Compound, Case, Method, Remark, Transition level above valence band of amorphous InGaZn4O7 (+2/+1) [eV]
extra Cl atom at an interstitial site near the amorphous HfO2/amorphous InGaZn4O7 interface, "3.2 Å into the amorphous InGaZn4O7 from interface 2, bonded to 3 Hf + 1 In + 1 Zn at charge +3, bonded to 2 Zn at charge -1", r2SCAN, one site in one model; one charge is only metastable; the glass itself may hold the carrier; includes a wider rearrangement of the stack; involves a charge at which the stack's own anions bond to each other; not converged with the cell's size; its depth differs with its charge; the same calculation in HSE06 missed its lab check, -0.14